DFT results

We ran DFT (LDA) on Y2CdH2 (I4/mmm) and found that its magnetization M is 0.00 Bohr magnetons per atom.
When monoclinic Ge₃TeI₂Br₂ (C2) is calculated with DFT-r2SCAN (remark: without LO-TO splitting), the highest Γ-point phonon frequency is 204 cm^-1.
We ran r²SCAN+rVV10 on monoclinic RbTeSe (Cm) and found that its average volume per atom is 39.2 Å³ per atom.
We ran DFT-r2SCAN on tetragonal LiSi (I4₁/a) and found that its ⁷Li NQR frequency is 0.026 MHz and its ⁷Li quadrupolar coupling constant is 0.046 MHz.
We ran r²SCAN+rVV10 on orthorhombic CaPdAs₂ (Cmcm) and found that its average volume per atom is 21.7 Å³ per atom.
When monoclinic NbMoO₅(OH) (Pc) is calculated with DFT-r2SCAN, the mass density is 4.31 g/cm³ and the crystal binding energy relative to isolated atoms is 5.71 eV per atom.
We ran r²SCAN+rVV10 on monoclinic CsScSn₂O₆ (P2/m) and found that its calculated bandgap is 2.92 eV.
When tetragonal HfVSb (I4/mmm) (wavelength: 480, thickness: 10) is calculated with DFT-r2SCAN, the smallest principal plasma frequency ħω_p is 2.43 eV, the power reflection coefficient at 480 nm is 48 %, the quasi-static Q_LSPR (−ε_1/ε_2) at 480 nm is 0.00, the lightness L* is 75, the a* is -2 and the CIELAB yellow-blue coordinate b* is 6.